DFT results

Task: estimate the r2SCAN+SOC result for FrPb<sub>2</sub>F<sub>5</sub> (I4/mmm).
Answer: hole effective mass (harmonic mean over directions) 1.212 m₀

Q: What does LDA give for GePtO<sub>4</sub> (I4<sub>1</sub>md)?
A: The hole effective mass (harmonic mean over directions) is 1.761 m₀.

Task: estimate the PBEsol result for Ba<sub>3</sub>BeN<sub>2</sub>O (P4/mmm).
Answer: hole effective mass (harmonic mean over directions) 0.821 m₀

Task: estimate the PBEsol result for SrNiSO<sub>6</sub> (P312).
Answer: hole effective mass (harmonic mean over directions) 2.504 m₀, G<sub>H</sub> 62.92 GPa, Young's modulus E in the Hill approximation 162.1 GPa, elastic tensor component C<sub>11</sub> 268.8 GPa and elastic tensor component C<sub>12</sub> 103.1 GPa

Q: What does PBEsol give for Rb<sub>2</sub>HfBr<sub>6</sub> (I4/m) (remark: doubtful)?
A: The hole effective mass (harmonic mean over directions) is 1.288 m₀.

Task: estimate the PBEsol result for YBiO<sub>4</sub> (C2/c) (remark: doubtful: two programs disagree under PBEsol).
Answer: hole effective mass (harmonic mean over directions) 2.776 m₀

Task: estimate the LDA result for ordered Ga<sub>0.2</sub>Al<sub>0.8</sub>As (I-4m2).
Answer: hole effective mass (harmonic mean over directions) 0.202 m₀

Task: estimate the TASK result for CsLiTeBr<sub>5</sub>Cl (P1) (remark: doubtful).
Answer: hole effective mass (harmonic mean over directions) 9.064 m₀

Q: What does r2SCAN give for Pb4SnSe3Te2 (R3m) (remark: doubtful)?
A: The hole effective mass (harmonic mean over directions) is 0.113 m₀.

Task: estimate the PBEsol result for AuAlSe<sub>2</sub> (R-3m).
Answer: hole effective mass (harmonic mean over directions) 0.487 m₀, G<sub>H</sub> 20.56 GPa, Young's modulus E in the Hill approximation 56.00 GPa, elastic tensor component C<sub>11</sub> 86.75 GPa and elastic tensor component C<sub>12</sub> 30.96 GPa

Q: What does LDA give for CaZn<sub>2</sub>PI<sub>3</sub> (Pm)?
A: The hole effective mass (harmonic mean over directions) is 0.651 m₀.

Q: What does SOGGA give for K2AcLaTe4 (P2/m)?
A: The hole effective mass (harmonic mean over directions) is 0.438 m₀.

Task: estimate the r2SCAN result for Ca<sub>2</sub>Li<sub>2</sub>HfSe<sub>5</sub> (C2/m).
Answer: hole effective mass (harmonic mean over directions) 0.435 m₀ and ω<sub>max</sub>(Γ) of the simulation cell 421.8 cm⁻¹

Task: estimate the LDA result for K<sub>3</sub>VSe<sub>4</sub> (I-43m).
Answer: hole effective mass (harmonic mean over directions) 0.754 m₀, elastic tensor component C<sub>11</sub> 47.64 GPa, elastic tensor component C<sub>12</sub> 8.55 GPa and elastic tensor component C<sub>44</sub> -5.07 GPa

Q: What does mBEEF give for Cd<sub>2</sub>Zn<sub>2</sub>S<sub>3</sub>Se (Amm2)?
A: The hole effective mass (harmonic mean over directions) is 0.416 m₀.

Q: What does vdW-DF3-opt2 give for Ag2CaGeCl6 (R3) (remark: doubtful)?
A: The hole effective mass (harmonic mean over directions) is 2.061 m₀.

Q: What does r2SCAN give for ordered AlAs<sub>0.75</sub>Sb<sub>0.25</sub> (P3m1)?
A: The hole effective mass (harmonic mean over directions) is 0.287 m₀.

Task: estimate the PBEsol result for Ba<sub>2</sub>CN<sub>2</sub>BrI (Cm) (remark: doubtful).
Answer: hole effective mass (harmonic mean over directions) 1.384 m₀

Task: estimate the r2SCAN+D3(BJ) result for BaRhO6I (P312).
Answer: hole effective mass (harmonic mean over directions) 4.050 m₀

Q: What does r2SCAN give for Li2CaSi (F-43m)?
A: The hole effective mass (harmonic mean over directions) is 0.613 m₀.

Task: estimate the r2SCAN result for MnSbO2I (P21/m) (remark: not the ground state; doubtful).
Answer: hole effective mass (harmonic mean over directions) 1.035 m₀

Task: estimate the BLYP result for CsAuH<sub>3</sub> (I4/mmm).
Answer: hole effective mass (harmonic mean over directions) 0.822 m₀

Q: What does r2SCAN+D3(BJ) give for MgGeAsP (I2<sub>1</sub>2<sub>1</sub>2<sub>1</sub>)?
A: The hole effective mass (harmonic mean over directions) is 0.262 m₀ and the ω<sub>max</sub>(Γ) of the simulation cell is 375.0 cm⁻¹.

Q: What does r2SCAN+D4 give for Ga<sub>6</sub>AlSb<sub>7</sub> (R3m)?
A: The hole effective mass (harmonic mean over directions) is 0.074 m₀.

Task: estimate the PBEsol result for Rb<sub>2</sub>Zn<sub>2</sub>OSe<sub>2</sub> (C2/m).
Answer: hole effective mass (harmonic mean over directions) 0.572 m₀, G<sub>H</sub> 18.55 GPa, Young's modulus E in the Hill approximation 46.31 GPa, ω<sub>max</sub>(Γ) of the simulation cell 636.2 cm⁻¹, ν<sub>VRH</sub> 0.248 and longitudinal sound velocity v<sub>l</sub> (polycrystalline) 3.391 km s⁻¹

Task: estimate the MGGAC result for Sn<sub>2</sub>PbSiO<sub>8</sub> (C2/m).
Answer: hole effective mass (harmonic mean over directions) 1.613 m₀

Q: What does r2SCAN+D3(BJ) give for InSb3SSe5 (Cm)?
A: The hole effective mass (harmonic mean over directions) is 0.419 m₀ and the ω<sub>max</sub>(Γ) of the simulation cell is 225.6 cm⁻¹.

Q: What does TASK give for In<sub>2</sub>Ga<sub>2</sub>STe<sub>3</sub> (P3m1)?
A: The hole effective mass (harmonic mean over directions) is 0.345 m₀.

Q: What does r2SCAN+D3(BJ)-ATM give for MgLa2O4 (Imma) (remark: doubtful)?
A: The hole effective mass (harmonic mean over directions) is 1.426 m₀.

Task: estimate the vdW-DF2 result for HgGeF<sub>6</sub> (R-3).
Answer: hole effective mass (harmonic mean over directions) 3.106 m₀

Task: estimate the r2SCAN result for AgCuZnGeS<sub>4</sub> (I-4).
Answer: hole effective mass (harmonic mean over directions) 0.380 m₀

Q: What does r2SCAN give for InGa5As6 (P3m1)?
A: The hole effective mass (harmonic mean over directions) is 0.144 m₀.